Computed values

[r²SCAN] Ir2Hf2La [I4/mmm], neutral interstitial lanthanum (La_i), 25-atom cell: DOS near E_F (about ±0.4 eV) = 0.659 states/eV per atom
[HSE06] OsMn4Ge [Cmmm]: calculated bandgap energy = 0.00 eV
[PBEsol] L12 AuCu3 [Pm-3m], (311) surface, 5.6 Å film: surface energy per unit area = 1.73 J/m^2
[LDA] Pd2Co4Fe2Mn [P3m1]: DOS near E_F (about ±0.4 eV) = 1.390 states/eV per atom, electron spin polarization in an energy window around E_F = -24.65 %, largest local magnetic moment (spin contribution) = 2.509 Bohr magnetons
[optB88-vdW] ordered CaAuP0.5Sb0.5 [P3m1], neutral vacant calcium site (VCa) (site 2 of 2), 24-atom cell, from the pure elements (remark: doubtful: it includes the strain energy of another functional's geometry): defect formation enthalpy ΔH_f = 2.49 eV
[r2SCAN+D4] CaPS3 [R-3], neutral interstitial calcium (Ca_i), 40-atom cell (remark: doubtful: the moment doesn't fit the electron count, so bands are partly filled on this k-mesh): calculated largest gap near E_F = 2.768 eV, calculated ε(lowest unoccupied) − ε(highest occupied) = 0.000 eV
[PET-MAD-S 1.6 (machine-learned potential)] V2TiN [P4/nmm], (100)-oriented surface, 6.0 Å film: surface energy per unit area = 2.98 J/m^2
[PBEsol] ordered CrFe2Al0.75Ga0.25 [P-43m] (remark: doubtful): DOS near E_F (about ±0.4 eV) = 0.882 states/eV per atom, electron spin polarization in an energy window around E_F = -19.40 %, largest local magnetic moment (spin contribution) = 2.183 Bohr magnetons, mixing enthalpy with respect to F-43m CrFe2Al and F-43m CrFe2Ga = 0.050 meV atom⁻¹
[vdW-DF-C09] Au4Nb [I4/m], (110)-oriented surface, 13.5 Å film: workfunction = 4.88 eV
[HSE06] Rb2GeBr2I2 [I4/mmm], (001)-oriented surface, 9.1 Å film: calculated minimum direct energy gap = 1.754 eV
[PBEsol] AlRu4Ta2Ti [R-3m]: incompressibility = 257 GPa
[r2SCAN+rVV10] Bi2CaO4 [C2/m], (001)-oriented surface, 18.3 Å film: CBM depth below vacuum = 3.56 eV
[B3PW91] PuNa5O6 [C2/m], sulfur dopant on an oxygen site (SO) (site 1 of 2), 1 in 18: calculated largest gap near E_F = 2.891 eV, calculated ε(lowest unoccupied) − ε(highest occupied) = 2.891 eV, M_tot per cell = 3 Bohr magnetons, largest local magnetic moment (spin contribution) = 1.595 Bohr magnetons
[PET-MAD-S 1.6 (machine-learned potential)] ordered OsSbTe0.25S0.75 [P1]: VRH shear modulus G = 94.08 GPa, VRH-averaged elastic modulus E = 230.3 GPa, highest Gamma-point phonon wavenumber of the calculated cell = 405.8 cm^-1, mixing enthalpy with respect to P21/c OsSbTe and P21/c OsSbS = 47.88 meV atom⁻¹, Poisson's ratio (Hill) = 0.224, longitudinal wave speed c_L in a polycrystal = 5.072 km/s
[MS-PBEl] Bi8Ni3Y4 [P-4m2], neutral interstitial nickel (Ni_i), 30-atom cell: DOS near E_F (about ±0.4 eV) = 0.542 states/eV per atom
[OFR2] Zr2Ti6Si7Ge [Cm], neutral Zr-on-Ti antisite (site 5 of 5), 32-atom cell, from the pure elements (remark: doubtful: it includes the strain energy of another functional's geometry): defect formation enthalpy ΔH_f = -0.42 eV
[WC] Mg2CoZn3 [R-3m], neutral Mg-on-Zn antisite, 24-atom cell, from the pure elements (remark: doubtful: it includes the strain energy of another functional's geometry): defect formation enthalpy ΔH_f = 0.71 eV
[HSE06] H8CdCuO4Cl4 [P-1], neutral interstitial cadmium (Cd_i), 36-atom cell: calculated largest gap near E_F = 3.427 eV, calculated ε(lowest unoccupied) − ε(highest occupied) = 3.427 eV, M_tot per cell = 0.000 Bohr magnetons, largest local magnetic moment (spin contribution) = 0.000 Bohr magnetons
[r²SCAN] Co2VGe [I4/mmm]: calculated bandgap energy = 0.00 eV
[HSE06] Ru, (10-11)-oriented surface, 6.1 Å film: workfunction = 4.89 eV [measured: Ru (P63/mmc): work function 4.66 eV]
[PET-MAD-S 1.6 (machine-learned potential)] InAu3Sb2 [I4/mmm]: enthalpy of formation = -0.04 eV atom⁻¹
[PBEsol] HfZrN2 [P-6m2], Ta substituting for Hf, 12.5% Ta: DOS near E_F (about ±0.4 eV) = 0.260 states/eV per atom
[PBEsol] L10 IrTa, neutral interstitial hydrogen (H_i), 32-atom cell, Ta-rich: defect formation enthalpy ΔH_f = -0.01 eV
[r2SCAN+D3(BJ)] ordered Zr0.75Ti0.25Se0.5Te1.5 [P2/m]: a = 9.424 Å, lattice parameter b = 3.879 Å, cell length c = 9.474 Å, density = 5.971 g/cm^3, average nearest-neighbor distance = 2.760 Å, lattice parameter β (conventional cell) = 91.06 degrees
[PBEsol] Zn3BeO4 [Pmn2_1]: calculated largest gap near E_F = 1.643 eV, calculated ε(lowest unoccupied) − ε(highest occupied) = 1.643 eV
[PBEsol] AgRh2Si [P4/mmm]: Debye temperature from elastic wave velocities = 383.4 K
[HSE06] Mo2MgSi2 [P4/mbm], neutral vacant molybdenum site (VMo), 30-atom cell: DOS near E_F (about ±0.4 eV) = 0.215 states/eV per atom
[HSE06] ordered In0.5Ga0.5P0.75As0.25 [Pm], neutral gallium-on-arsenic antisite defect (GaAs) (next to 3 Ga and 1 In), 32-atom cell, from the pure elements (remark: doubtful: it includes the strain energy of another functional's geometry): defect formation enthalpy ΔH_f = 2.48 eV
[r²SCAN] CuPd3Y4 [Pmm2], lanthanum dopant on an yttrium site (LaY) (next to 7 Pd), 1 in 16: DOS near E_F (about ±0.4 eV) = 0.649 states/eV per atom
[SevenNet-l3i5 (machine-learned potential)] Co2FeAl [Fm-3m], Ge substituting for Al, 1 in 8: energy of substitution = 0.75 eV
[PBEsol] HfSnPtS6, Al substituting for Pt in a sheet, 1 in 4: workfunction = 6.56 eV
[PBEsol] AlB2P2As [C2], (100) surface, 15.4 Å film: ionization potential = 4.88 eV